Calculated properties

At the rMS-RPBEl level, orthorhombic Au3La2Si in Pmm2, #25 shows a formation enthalpy of -0.86 eV per atom.

According to r2SCAN, tetragonal Pt2RhSc in P4/mmm, #123 (+1% axial strain in the [100] direction) has a lowest zone-center optical phonon frequency (negative if imaginary) of 117.2 cm-1.

At the PET-OMAD-S (machine-learned potential) level, orthorhombic AuBiCsLi in Ama2, #40 (remark: without LO-TO splitting) shows a top zone-centre optical mode of 313 cm-1.

At the PET-OMat-S (machine-learned potential) level, tetragonal CIrRh2Y in P4/mmm, #123 shows a shear modulus (VRH average) of 74.15 GPa, a polycrystalline Young's modulus (Hill) of 198.7 GPa, a C11 of 264.7 GPa, a C12 of 161.0 GPa, a C13 of 163.4 GPa and a C33 of 376.1 GPa.

At the HSEsol+SOC level, InAuNiSn in P3m1 (+0.75% biaxial strain in the (11-20) plane) shows a calculated band gap Eg of 0.00 eV.

According to PBEsol+DMFT, tetragonal La2Mn2O3S2 in I4/mmm, #139 (in the unit cell of La2Fe2O3S2) has a maximum PM-phase persistent d-shell moment of 4.746 μB and a maximum instantaneous local moment of a d shell of 4.773 μB.

At the PBEsol level, Ti2P2TeSe in Imm2 (on the lattice of Zr2P2TeSe) shows a lowest zone-center optical phonon frequency (negative if imaginary) of 107.7 cm-1.

According to HSE06, LiTiPtAl in F-43m (on the lattice of LiTiPtGa) has a calculated smallest direct gap of 2.162 eV.

According to PBEsol, hexagonal AgSiY in P-62m, #189 has a density of states within about 0.2 eV of the Fermi energy of 0.163 states/eV per atom.

At the HSE12s level, monoclinic Nb2O8PbSr in C2/m, #12 shows an average electron effective mass of 2.56 mₑ.

At the PET-OMat-S (machine-learned potential) level, CsRbZnSe in F-43m shows a formation enthalpy of -0.55 eV per atom.

According to PBEsol, trigonal As2K2PbSn in P3m1, #156 (remark: doubtful) has a mean electronic dielectric constant ε∞ of 11.80 and a directionally averaged long-wavelength refractive index of 3.435.

According to HSE06, CuNiZn2 in P4/mmm has a density of states within about 0.2 eV of the Fermi energy of 0.334 states/eV per atom and a mean Fermi speed of 8.396 10⁵ m/s.

According to r2SCAN, orthorhombic Li3Pt in Pmmm, #47 has a density of states within about 0.2 eV of the Fermi energy of 0.298 states/eV per atom, a mean Fermi speed of 7.077 10⁵ m/s, a polarization-averaged intraband plasma energy of 5.460 eV and a direction-averaged ρλ of 13.01 10⁻¹⁶ Ω m².

At the r2SCAN level, NaZnSeH in R-3m (+1.5% biaxial strain in the (11-20) plane, other dimensions held) (remark: without LO-TO splitting) shows a top zone-centre optical mode of 1650 cm-1.

According to r2SCAN, trigonal B5InSb6 in P3m1, #156 (remark: without LO-TO splitting) has a top zone-centre optical mode of 613 cm-1.